At the DFT (LDA) level, LiCa2PSe (P4/mmm, no. 123) ((001) in-plane biaxial strain of -3%) shows a calculated direct gap Eg,dir of 1.113 eV.
According to DFT-HSE06, Ca8AgPd3 (P422, no. 89) has a formation energy of -0.47 eV/atom.
According to DFT-r2SCAN, Cu3TaS3Se (R3m, no. 160) (remark: without LO-TO splitting) has a highest-frequency Γ mode without LO–TO splitting of 416 1/cm.
At the DFT-r2SCAN level, BeZn2Ge3As6 (C2, no. 5) shows a min. optical phonon freq. at Γ (imag. as negative) of 78.99 1/cm.
At the MACE-MPA-0 (machine-learned potential) level, Cs2SrMnBr6 (Fm-3m) shows an atomic volume of 37.6 Å³ per atom.
At the vdW-DF-cx level, CaInCl3 (Cmcm) shows a formation energy of -2.07 eV/atom.
At the DFT-r2SCAN level, Sr2Li2AsPO8 (Amm2, no. 38) shows a hole effective mass mh* harmonically averaged over directions of 2.708 m0.
According to SG4, YVN2 (R-3m, no. 166) has a calculated energy band gap of 0.00 eV.
According to DFT-r2SCAN, NiAgSn (I4/mmm, no. 139) has a min. optical phonon freq. at Γ (imag. as negative) of 72.35 1/cm.
According to DFT-r2SCAN, rutile-type ZrO2 has a min. optical phonon freq. at Γ (imag. as negative) of 118.4 1/cm.
At the PET-OMat-S (machine-learned potential) level, LaGaSe2 (Pmn21, no. 31) shows a K0 of 54 GPa.
According to DFT-HSE06, Cs2TiF6 (P-3m1, no. 164) (in the Cs2HfF6 lattice) has a calculated energy band gap of 7.28 eV.
At the DFT-r2SCAN level, Ga4In2PSb5 (P3m1) (+2.4% biaxial strain in the (11-20) plane, other dimensions held) shows an energy relative to the unstrained structure of 12.48 meV per atom and a mean in-plane stress σ∥ (positive = tensile) of 2.700 GPa.
At the DFT-r2SCAN level, Al4CoNi (P2/m) shows an electronic DOS in a window of about ±0.4 eV centered on the Fermi energy of 0.263 states/eV per atom and a highest Γ-point phonon frequency of the simulation cell of 466.8 1/cm.
At the DFT-PBEsol level, CaBiO2Cl (Cmcm, no. 63) (remark: without LO-TO splitting) shows a highest-frequency Γ mode without LO–TO splitting of 567 1/cm.
According to GAM, Sb3Se2 (R-3m, no. 166) has an electronic DOS in a window of about ±0.2 eV centered on the Fermi energy of 0.800 states/eV per atom.